| formula | case | theory | remark | back bonds broken per computational cell |
|---|---|---|---|---|
| initially bare Si(111), with adatoms and rest atoms (2×2), after adsorbing 3.9 Br per nm² | 1.53 nm² cell | r2SCAN+rVV10 | - | 0 |
| 4H-SiC(11-20), clean before adsorbing 1.9 Br nm⁻² | A = 1.07 nm² per surface cell | r2SCAN+rVV10 | - | 0 |
| rearranged NH2/NH-terminated amorphous Si3N4 after adsorption of 0.9 HCl/nm² | A = 1.16 nm² per surface cell | r2SCAN+rVV10 | a rebuilt layer, which a real surface needn't reach; one patch of a glass that a learned potential made; the starting surface has a lower form | 2 |
| bare ZrN(100) following bromine adsorption, 1.2 × 10¹⁴ cm⁻² Br added | A = 0.84 nm² per surface cell | r2SCAN+rVV10 | - | 0 |
| amorphous Si2N2O with 1.7 NH2, 3.4 OH and 3.4 NH per nm², after adsorbing 3.4 HF per nm² | A = 1.18 nm² per surface cell | r2SCAN+rVV10 | a rebuilt layer, which a real surface needn't reach; one patch of a glass that a learned potential made; the starting surface has a lower form | 8 |
| initially bare tetragonal SrTiO3(001), SrO-ended, after adsorbing 14.9 HF per nm² | 1.21 nm² cell | r2SCAN+rVV10 | a rebuilt layer, which a real surface needn't reach | 40 |
| initially bare Ru(10-10), after adsorbing 13.1 F per nm² | 0.92 nm² cell | r2SCAN+rVV10 | r2SCAN+rVV10's magnetism here may be an artefact | 0 |
| α-MoO3(010) (initially bare) at a coverage of 5.4 HCl/nm² | A = 1.29 nm² per surface cell | r2SCAN+rVV10 | a rebuilt layer, which a real surface needn't reach; the slab may be too thin | 7 |
| Cl-terminated Ge(111) (one Cl per top Ge) with 21.7 O per nm² adsorbed | A = 1.25 nm² per surface cell | r2SCAN+rVV10 | a rebuilt layer, which a real surface needn't reach | 28 |
| (0001) surface of α-quartz SiO2 with 9.7 F per nm², then 4.2 HF per nm² adsorbed | A = 1.44 nm² per surface cell | r2SCAN+rVV10 | a rebuilt layer, which a real surface needn't reach | 3 |
| initially bare anatase TiO2(001), after adsorbing 10.9 HBr per nm² | 1.28 nm² cell | r2SCAN+rVV10 | a lower structure may exist; a rebuilt layer, which a real surface needn't reach; the starting surface has a lower form | 13 |